Calculated properties

monoclinic indium gallium zinc oxide (P2/m), Ga_Zn-V_In pair, with its cations ordered, in its lowest form at each charge by HSEsol (remark: not checked against measurements) => relaxation volume (charge -1, Fermi level at the valence band top) -0.5 Å³, relaxation volume (charge -1, Fermi level at the conduction band bottom) -4.1 Å³
cubic elemental rhodium (Fm-3m), Nb_Rh by DFT (PBEsol) (remark: this method missed its lab check) => relaxation volume 3.4 Å³, slope of the formation energy with tensile biaxial strain in the (111) plane -91 meV/%, slope of the formation energy with tensile strain under uniaxial stress along [100] -24 meV/%
diamond cubic Si (Fd-3m), interstitial Zn, in the lowest form on its migration path by HSE06 hybrid DFT (remark: the same calculation in r2SCAN missed its lab check) => relaxation volume (charge 0) 10.3 Å³
tetragonal tantalum trialuminide (I4/mmm), O_i, D022 structure by r2SCAN meta-GGA (remark: another form has nearly the same energy) => relaxation volume (256-site supercell) 7.2 Å³, distance from the defect atom to the nearest Al atom 1.99 Å, Bader charge of the O defect atom -1.93 e
cubic carbon (Fd-3m), O_i, in the lowest form on its migration path by HSE06 hybrid DFT (remark: the same calculation in r2SCAN missed its lab check) => relaxation volume (charge 0) 9.6 Å³
alpha-Al2O3 (R-3c), C on O's site next to interstitial H, in its lowest form at each charge by r2SCAN meta-GGA (remark: not checked against measurements) => relaxation volume (charge +1, Fermi level at the valence band top) 7.4 Å³, relaxation volume (charge +1, Fermi level at the conduction band bottom) 15.4 Å³, slope of the formation energy with tensile biaxial strain in the (001) plane (charge +1, Fermi level at the valence band top) -126 meV/%, slope of the formation energy with tensile strain under uniaxial stress along [100] (charge +1, Fermi level at the valence band top, minimum over orientations) -66 meV/%, slope of the formation energy with tensile strain under uniaxial stress along [100] (charge +1, Fermi level at the valence band top, maximum over orientations) -25 meV/%
monoclinic hafnium(IV) oxide (P21/c), C_O-Mg_Hf pair, in its lowest form at each charge by DD-r2SCAN (remark: not checked against measurements) => relaxation volume (charge +1, Fermi level at the valence band top) -1.1 Å³, relaxation volume (charge +1, Fermi level at the conduction band bottom) 0.2 Å³
fluorite-type nickel disilicide, B_Si-V_Si pair, in the lowest form on its migration path by RPBE (remark: not checked against measurements) => relaxation volume -20.2 Å³
4H-carborundum, Si_i, in its lowest form at each charge by HSE06 hybrid DFT (remark: not checked against measurements) => relaxation volume (charge 0) 15.1 Å³, slope of the formation energy with tensile biaxial strain in the (001) plane (charge 0) -247 meV/%, slope of the formation energy with tensile strain under uniaxial stress along [100] (charge 0, minimum over orientations) -138 meV/%, slope of the formation energy with tensile strain under uniaxial stress along [100] (charge 0, maximum over orientations) -18 meV/%
Cu (Fm-3m), Fe on Cu's site by DFT (PBEsol) (remark: this method missed its lab check) => relaxation volume 0.5 Å³, slope of the formation energy with tensile biaxial strain in the (111) plane -6 meV/%, slope of the formation energy with tensile strain under uniaxial stress along [100] -1 meV/%
MoSi2 (I4/mmm), Co on Mo's site by r2SCAN meta-GGA (remark: it's magnetic in only some functionals) => relaxation volume (225-site supercell) -3.2 Å³, distance from the defect atom to the nearest Si atom 2.59 Å, Bader charge of the Co defect atom -0.03 e, local magnetic moment of the Co defect atom along the cell's 1.35 μB
monoclinic CuAl (C2/m), Cl substituting for Al in an off-center position, the 2d Al site, cell with β = 125° by r2SCAN meta-GGA => relaxation volume (240-site supercell) 10.3 Å³, distance from the defect atom to the nearest Cu atom 2.30 Å, displacement of the Cl defect atom from the center of its site 0.80 Å, Bader charge of the Cl defect atom -0.82 e
zircon-type hafnium(IV) silicate, P_Si-H_i pair, in its lowest form at each charge by DD-r2SCAN (remark: the pair may not be bound; not checked against measurements) => relaxation volume (charge +2, Fermi level at the valence band top) 1.0 Å³, relaxation volume (charge +2, Fermi level at the conduction band bottom) 8.8 Å³, slope of the formation energy with tensile biaxial strain in the (001) plane (charge +2, Fermi level at the valence band top) -58 meV/%, slope of the formation energy with tensile strain under uniaxial stress along [100] (charge +2, Fermi level at the valence band top, minimum over orientations) -60 meV/%, slope of the formation energy with tensile strain under uniaxial stress along [100] (charge +2, Fermi level at the valence band top, maximum over orientations) 5 meV/%
cubic trimolybdenum silicide (Pm-3n), Si_Mo–Mo_i complex, lowest such form found by r2SCAN meta-GGA => relaxation volume (128-site supercell) 20.6 Å³, Bader charge of the antisite Si atom -0.35 e, Bader charge of the interstitial Mo atom -0.20 e
B2 nickel monoaluminide, vanadium on the nickel site by DFT (PBEsol) (remark: not checked against measurements) => relaxation volume 5.9 Å³, local moment on the solute 1.6 μB, change in the total moment from the defect 2.3 μB, slope of the formation energy with tensile biaxial strain in the (001) plane -45 meV/%, slope of the formation energy with tensile strain under uniaxial stress along [100] -13 meV/%
wurtzite gallium mononitride, Be_Ga-V_Ga pair, in the lowest form on its migration path by r2SCAN meta-GGA (remark: the pair may not be bound; a rival form or path lies close; an unsure charge correction; not checked against measurements) => relaxation volume (charge -4, Fermi level at the valence band top) -1.3 Å³, relaxation volume (charge -4, Fermi level at the conduction band bottom) -24.1 Å³
monoclinic hafnium zirconate (Pc), C_O-N_O pair, an ordered alloy, in its lowest form at each charge by HSE06 hybrid DFT (remark: not checked against measurements) => relaxation volume (charge +1, Fermi level at the valence band top) 5.9 Å³, relaxation volume (charge +1, Fermi level at the conduction band bottom) 7.7 Å³, slope of the formation energy with tensile biaxial strain in the (001) plane (charge +1, Fermi level at the valence band top) -304 meV/%, slope of the formation energy with tensile strain under uniaxial stress along [100] (charge +1, Fermi level at the valence band top) -135 meV/%
tetragonal copper dialuminide (I4/mcm), Mo_Cu by r2SCAN meta-GGA => relaxation volume (192-site supercell) 10.1 Å³, distance from the defect atom to the nearest Cu atom 2.49 Å, Bader charge of the Mo defect atom -2.96 e
cubic osmium monosilicide (Pm-3m), V_Si by r2SCAN meta-GGA => relaxation volume (108-site supercell) -5.1 Å³
sinoite (disilicon dinitride oxide), Cu_i, in the lowest form on its migration path by DD-r2SCAN (remark: not checked against measurements) => relaxation volume (charge +1, Fermi level at the valence band top) -7.1 Å³, relaxation volume (charge +1, Fermi level at the conduction band bottom) 3.0 Å³
anatase titanium(IV) oxide (I41/amd), V_Ti-H_i pair, in its lowest form at each charge by r2SCAN meta-GGA (remark: not checked against measurements) => relaxation volume (charge -3, Fermi level at the valence band top) 2.1 Å³, relaxation volume (charge -3, Fermi level at the conduction band bottom) 3.7 Å³, slope of the formation energy with tensile biaxial strain in the (001) plane (charge -3, Fermi level at the valence band top) -249 meV/%, slope of the formation energy with tensile strain under uniaxial stress along [100] (charge -3, Fermi level at the valence band top, minimum over orientations) -105 meV/%, slope of the formation energy with tensile strain under uniaxial stress along [100] (charge -3, Fermi level at the valence band top, maximum over orientations) -97 meV/%
cubic lithium aluminide (Fd-3m), O_i by r2SCAN meta-GGA => relaxation volume (256-site supercell) 10.1 Å³, distance from the defect atom to the nearest Al atom 1.81 Å
hexagonal elemental ruthenium (P63/mmc), ruthenium vacancy at a coherent twin boundary with (10-12) as the twin plane by r2SCAN meta-GGA => relaxation volume (far from the fault) -4.1 Å³
tetragonal niobium trialuminide (I4/mmm), Nb_Al, site of multiplicity 4 and symmetry -4m2, D022 structure by r2SCAN meta-GGA => relaxation volume (108-site supercell) 7.1 Å³, Bader charge of the antisite Nb atom 0.05 e